Simulation summary

| formula | case | functional | remark | d(Cl–Al) [Å] | interatomic distance of the Cl-Ga bond (adsorbate to substrate) [Å] | vertical distance above the highest heavy atom of the adsorbate-free surface [Å] |
|---|---|---|---|---|---|---|
| pristine (010) facet of β-phase Ga2O3 | Cl atom (in AlCl2; bonded to Al, and to Ga of the surface) of reacted AlCl3 (split into AlCl2 (on Ga and O) and Cl (on Ga)), adsorbed at a surface density of 0.73 × 10¹⁴ per cm² | r2SCAN+rVV10 | the surface is metastable, as it has a lower form; other products may be lower | 2.20 | 2.37 | 1.8 |